Calculations on Zr$_4$CuGa(101) surface [P4/mcc, #124] (slab thickness = 6.1 Å) with HSEsol yield an electron work function of 3.60 eV.
Calculations on ruthenium(0001) surface [R$\bar{3}$m, #166] (slab thickness = 4.3 Å) with rev-vdW-DF2 yield an electron work function of 5.27 eV. Measurements on Ru (P63/mmc) find a work function of 5.52 eV (single crystal, (0001) face, photoemission).
Calculations on the (010) surface of Nb2WRuO8 [Cmmm] (6.9 Å film) with PBEsol yield an electron work function of 5.15 eV.
Calculations on a (10$\bar{1}$1) surface slab of Pt$_2$PdIn$_4$ (~7 Å thick, indexed on the ordered crystal's axes, outermost In replaced by Ga) with r2SCAN-L yield an electron work function of 4.37 eV.
With LDA, we obtain for a 2D sheet of TaPtS$_2$Se$_2$ (remark: doubtful) an electron work function of 4.98 eV.
Calculations on YIrSi(010) surface [Pnma, #62] (slab thickness = 6.3 Å) with TASK yield an electron work function of 3.59 eV.
With PBEsol, we obtain for Sb at the Zr position in a sheet of ZrNbSe$_4$ (1/6 substitution) an electron work function of 5.30 eV.
Calculations on Ti$_4$NbGa$_3$(100) surface [I4/mmm, #139] (slab thickness = 10.9 Å) with r2SCAN yield an electron work function of 4.55 eV.
With sX-LDA, we obtain for a neutral vacant S site (site 1 of 3) in a sheet of MnNb$_2$S$_6$ (27 atoms/cell) (remark: not the ground state; doubtful: this k-mesh is coarse for a metal) an electron work function of 5.72 eV.
With SG4, we obtain for a (001) film of Ca3Ni4In4 (about 8 Å thick (on the ordered crystal's own axes), with Tl for the outermost In) an electron work function of 3.94 eV.
With r2SCAN, we obtain for the (010) surface of Nb2W2Mo [Fmm2] (4.5 Å film) an electron work function of 4.53 eV.
With HSE06, we obtain for ZrTi$_4$Ir(010) surface [C2/m, #12] (slab thickness = 9.0 Å) an electron work function of 4.16 eV.
With WC, we obtain for WRu$_2$(001) surface [I4$_1$/amd, #141] (slab thickness = 5.9 Å) an electron work function of 4.65 eV.
With r2SCAN, we obtain for Co$_2$Cu$_3$Al$_2$(11$\bar{2}$0) surface [R3m, #160] (slab thickness = 3.9 Å) an electron work function of 4.50 eV.
Calculations on Ni$_6$SnTe$_2$(100) surface [I4mm, #107] (slab thickness = 3.7 Å) with optB88-vdW yield an electron work function of 4.69 eV.
Calculations on La$_2$Ni$_3$Ge(11$\bar{2}$0) surface [P$\bar{6}$m2, #187] (slab thickness = 6.1 Å) with HISS yield an electron work function of 3.41 eV.